DFT results

| Formula | Space group | Case | Functional | Remark | Effective mass of electrons [mₑ] | lab value |
|---|---|---|---|---|---|---|
| Ga3AlAs4 | R3m | - | DFT-PBEsol | - | 0.04 | - |
| antifluorite Rb2S | Fm-3m | +0.8% biaxial strain in the (001) plane | PBE+D3(BJ) | - | 0.34 | - |
| 3C-carborundum | - | uniaxial strain ∥ [110]: +2% | GFN1-xTB (tight binding) | - | 0.44 | unstrained SiC (3C, F-43m): electron mass 0.32 m_e (conductivity) |
| 2H-NbLiS₂ | P6₃/mmc | - | TASK | - | 0.58 | - |
| MgCN2 | R-3m | +1.2% biaxial strain in the (0001) plane | GLLB-SC | - | 1.09 | - |
| SiGe | P-6m2 | - | DFT-PBEsol | doubtful: the gap is so narrow that the bands may be inverted | 0.39 | - |
| rutile tin(IV) oxide | - | +1.5% (001) biaxial strain | mBJ | - | 0.29 | unstrained SnO2 (P42/mnm): electron mass 0.3 m_e (density-of-states) |
| B1 lithium chloride | - | - | TASK | - | 0.46 | - |
| ordered Sc₀.₇₅Al₀.₂₅N | I4/mmm | -1% (001) biaxial strain | DFT-PBE | doubtful | 0.20 | - |
| NaAsCO | R3m | - | DFT (LDA) | - | 0.59 | - |
| ferroelectric lithium metaniobate | - | - | AM05 | doubtful | 1.28 | - |
| zinc telluride | - | - | GLLB-SC | - | 0.10 | electron mass 0.122 m_e (cubic) |